Calculated properties

* monoclinic ZrO2 (P21/c), Ga on Zr's site next to La on Zr's site, charge -1, spin 1/2, about C1 symmetry, nucleus: Zr with 7 O at 2.03 to 2.37 Å, 2.14 Å from the atom with the most spin: HSE06 (remark: this charge is never the stable one) ⁹¹Zr quadrupole coupling constant C_Q -40.3 MHz, quadrupolar asymmetry parameter η_Q 0.33, Voronoi spin population of the atom -0.019 electrons, s-orbital spin population in the atom's PAW sphere -0.003 electrons, p-orbital spin population in the atom's PAW sphere -0.001 electrons, d-projected spin magnetization within the atom's PAW sphere -0.015 electrons